{"formula": "AlB6N7", "sg": "Fmm2", "case": "at 4 GPa", "xc": "GFN1-xTB (tight binding)", "average volume per atom [Å³/atom]": 8.7}
{"formula": "MgHgSe2", "sg": "P-4m2", "case": "on the lattice of CdHgSe2", "xc": "LDA", "c33 [GPa]": 58.11, "c44 [GPa]": 19.33, "isotropic Poisson ratio (VRH)": 0.367, "longitudinal wave velocity of the polycrystalline aggregate [km/s]": 3.420, "S-wave velocity of the polycrystalline material [km/s]": 1.565, "Debye temperature (elastic) [K]": 173.4}
{"formula": "Al2 Ga1 In1 N4", "sg": "Cm", "case": "-1.6% biaxial strain in the (001) plane", "xc": "PET-OMAD-S+D3(BJ) (machine-learned potential)", "average volume per atom [Å³/atom]": 11.4}
{"formula": "Al2 W1", "sg": "Fm-3m", "xc": "PBE", "average volume per atom [Å³/atom]": 19.0}